DFT results

a free-standing (001) film of 6 cation layers cut from polar orthorhombic (Pca21) ZrO2 (polar axis c, with 2 × (OH⁻ added on the positive face and H⁺ added on the negative face) per 27 Å² cell, faces named by its polarization as cut) was studied in HSE06 on r2SCAN+rVV10 geometries (remark: not checked against measurements; the film left that phase as it relaxed, and what it became depends on the search; rough, as the bare film leaves this phase), where its ΔE per surface charge pair added by H2O uptake, vs. the bare slab (negative if favorable) equals -1.770 eV.